First-principles data

1. Ag₂BiS₄Sb (space group Imma, no. 74): r2SCAN shifted to the HSE06 gap calculated offset of the absorption onset above the band gap 0.88 eV, energy at which direct absorption first reaches 10 per micrometre 1.91 eV, α_dir(589 nm) 21 per μm, ideal solar cell efficiency η (thickness L = 0.5 μm, direct absorption) 11.1 %